{"formula": "TaNbO5", "sg": "Cc", "xc": "r²SCAN", "magnitude of e²qQ/h at the Nb site [MHz]": 127, "highest nuclear quadrupole resonance frequency of niobium [MHz]": 21.0}
{"formula": "IrScBa2O6", "sg": "#225", "xc": "r²SCAN", "average iridium spin moment with its induced spin polarisation included [Bohr magnetons]": 1.98}
{"formula": "Na2TlMnCl8", "sg": "P-1", "xc": "r2SCAN+U+rVV10", "electron effective mass along a direction 18° from [100] [m_e]": 12, "electron effective mass at 15° from the normal to the ac plane [m_e]": 18}
{"formula": "Pd7Y", "sg": "#225", "xc": "r²SCAN", "yttrium 4d density of states at the Fermi energy per eV per yttrium atom": 0.11, "palladium 4d density of states at the Fermi energy per eV per palladium atom": 0.94}
{"formula": "Ba2InAlTe5", "sg": "Cmc21", "xc": "r2SCAN+rVV10", "DOS effective mass m_d* of the conduction band [m_e]": 2.1, "conduction-band effective DOS at 300 K [cm^-3]": 7.8e+19, "spacing of the two lowest CBs [eV]": 0.06, "effective mass of holes [m_e]": 1.2, "m_h* (DOS) [m_e]": 1.9, "effective density of states for holes at T = 300 K [cm^-3]": 6.4e+19}
{"formula": "Pt2Mg13", "sg": "#2", "xc": "r²SCAN", "platinum 5d density of states at the Fermi energy per eV per platinum atom": 0.11}
{"formula": "Pt5Y2B", "sg": "#8", "xc": "r²SCAN", "bulk modulus [GPa]": 153}
{"formula": "Sn4ZnAg3Ba2", "sg": "#115", "xc": "r²SCAN", "λ at the reflectance dip [nm]": 610, "reflectivity at the dip wavelength [%]": 41}
{"formula": "MnVGe", "sg": "#62", "xc": "r²SCAN", "elastic shear modulus [GPa]": 50.3, "E [GPa]": 127, "Poisson's coefficient ν": 0.27, "calculated density [g/cc]": 6.93, "bulk modulus B [GPa]": 88.5, "universal elastic anisotropy index": 6.4}
{"formula": "Fe10HfLa", "sg": "#47", "xc": "r²SCAN", "magnitude of e²qQ/h at the Hf site [MHz]": 1998, "highest nuclear quadrupole resonance frequency of hafnium [MHz]": 427}
{"formula": "Eu2TlBr6", "sg": "#162", "xc": "r2SCAN+rVV10", "local magnetic moment on Eu [Bohr magnetons]": 6.50, "local magnetic moment on Br [Bohr magnetons]": -0.03}
{"formula": "VCu2Fr2Te4", "sg": "#21", "xc": "HSE06", "calculated electronic band gap [eV]": 0.00}
{"formula": "BeNa4H6", "sg": "#9", "xc": "HSE06", "calculated smallest valence-to-conduction band separation at the same k-point [eV]": 5.41, "calculated band gap in the presence of spin-orbit coupling [eV]": 5.39}
{"formula": "GaPtTm", "sg": "#62", "xc": "r²SCAN", "thulium 5d density of states at the Fermi energy per eV per thulium atom": 0.50, "platinum 5d density of states at the Fermi energy per eV per platinum atom": 0.20, "gallium 4s density of states at the Fermi energy per eV per gallium atom": 0.042, "gallium 4p density of states at the Fermi energy per eV per gallium atom": 0.47}
{"formula": "Np2YK3S6", "sg": "#12", "xc": "HSE06", "calculated electronic band gap [eV]": 1.56}
{"formula": "Fe2MnTaC", "sg": "#123", "xc": "r²SCAN", "electronic density of states at the Fermi level N(E_F) [per eV per atom]": 0.40}